Computed values

Q: What does r²SCAN give for Ti2FeIr2PdAl2 [P-4m2]?
A: The lowest optical phonon at the zone centre (negative if imaginary) is 110.8 cm⁻¹.

Task: estimate the LDA result for TlIrS₂ [P6₃/mmc, hexagonal].
Answer: lowest optical phonon at the zone centre (negative if imaginary) 21.75 cm⁻¹

Task: estimate the HSE result for ZnTiGa₂ [P4/mmm, tetragonal] (at the lattice parameters of MgTiGa₂).
Answer: elastic Debye temperature 377.4 K

Q: What does GGA-PBEsol give for Sr₂SiS₄ [P2₁/m, monoclinic]?
A: The hole mass (harmonic mean over directions) is 0.736 m_e, the shear modulus (Hill average) is 18.73 GPa, the Young's modulus (Hill average) is 48.47 GPa, the Poisson's ratio (Hill average) is 0.294 and the longitudinal speed of sound in a polycrystal is 4.397 km/s.

Task: estimate the HSE result for Ta₂HfSiC₄ [P3m1, trigonal] (at the lattice parameters of Ta₂TiSiC₄).
Answer: density of states within about 0.2 eV of the Fermi level 0.337 states/eV per atom

Task: estimate the ωB97X result for SrTa₄O₁₁ [P6₃22, hexagonal].
Answer: calculated band gap 10.21 eV

Q: What does r2SCAN+rVV10 give for B₂PN [Pm, monoclinic]?
A: The calculated band gap is 1.84 eV.

Q: What does HSE06+D3 give for C₂₄H₁₅F₆O₈SbS₈ [P1̄, triclinic]?
A: The calculated band gap is 0.35 eV.

Task: estimate the r²SCAN result for ZrTiV2Pd12 [I4/mmm].
Answer: density of states within about 0.4 eV of the Fermi level 0.492 states/eV per atom and largest spin moment on one atom 1.744 μB

Q: What does r2SCAN+D3(BJ) give for SbICl₆ [P4̄2₁m, tetragonal]?
A: The volume is 32.2 Å³ per atom.

Q: What does r²SCAN give for Sr₂SnTe₃ [P3̄m1, trigonal]?
A: The elastic constant C13 is 27.66 GPa, the elastic constant C33 is 59.37 GPa, the elastic constant C44 is 32.77 GPa, the Poisson's ratio (Hill average) is 0.246, the longitudinal speed of sound in a polycrystal is 3.620 km/s and the transverse speed of sound in a polycrystal is 2.101 km/s.

Task: estimate the RPA@r2SCAN result for PbTeS₄ [P2/m, monoclinic].
Answer: energy of formation -0.03 eV per atom

Task: estimate the r²SCAN result for Rb₂NbSeCl₅ [I4mm, tetragonal].
Answer: hole mass (harmonic mean over directions) 1.346 m_e and median energy of the optical transitions 6.485 eV

Task: estimate the GGA-PBEsol result for HfZr₃SnO₁₀ [R3m, rhombohedral].
Answer: energy of formation -3.14 eV per atom

Q: What does LMBJ give for PbGe₂Cl₆ [C2/m, monoclinic] (uniaxial strain ∥ [100]: -2%)?
A: The hole mass (harmonic mean over directions) is 3.342 m_e.

Q: What does GGA-PBEsol give for LuMnAl [Imma, orthorhombic]?
A: The net moment is 0.00 μB per atom.